DFT results

CaZnSi2O6 clinopyroxene; DFT-r2SCAN; percent change of axes for 1 percent of volume (a): 0.34; percent change of axes for 1 percent of volume (b): 0.43; percent change of axes for 1 percent of volume (c): 0.34